First-principles data

1. Hf3Zr3C2N2 [R3], 1 + 1 superlattice: PET-OMat-S (machine-learned potential) formation enthalpy -1.1 eV per atom
2. PbSb2Te4, sheet, two layers, parallel, Te over Sb: rev-vdW-DF2 E_vac − E_CBM 4.5 eV
3. NbTaN2 [P-3m1]: GGA-PBE electronic density of states near the Fermi level (within about 0.4 eV) 0.193 states/eV per atom
4. AlInAsSb [Pmm2]: GGA-PBE average volume per atom 30 Å3/atom